Computed values

Pd2Si in P-62m, C migration by the interstitial mechanism by r²SCAN+rVV10 on rescaled r²SCAN geometries (remark: not checked against measurements; one hop wasn't confirmed by a DFT saddle, so a barrier may be higher) => diffusion barrier along [001] without ZPE correction 1.39 eV, energy barrier for [001] diffusion with zero-point vibrational energy from r2SCAN 1.40 eV
Ta5N6 in P63/mcm, O diffusing interstitially by RPBE on rescaled r²SCAN geometries (remark: not checked against measurements; the real crystal is probably full of vacancies, unlike this ideal one; a lower path may have been missed) => diffusion barrier along [001] without ZPE correction 1.70 eV, energy barrier for [001] diffusion with zero-point vibrational energy from r2SCAN 1.66 eV
Ti5Si3 in P63/mcm, Br migration by the interstitial mechanism by r²SCAN+rVV10 on rescaled r²SCAN geometries (remark: not checked against measurements) => diffusion barrier along [001] without ZPE correction 2.86 eV, energy barrier for [001] diffusion with zero-point vibrational energy from r2SCAN 2.86 eV
Ti2N in P42/mnm, B diffusing interstitially by RPBE on rescaled r²SCAN geometries (remark: not checked against measurements) => diffusion barrier along [001] without ZPE correction 0.53 eV, energy barrier for [001] diffusion with zero-point vibrational energy from r2SCAN 0.50 eV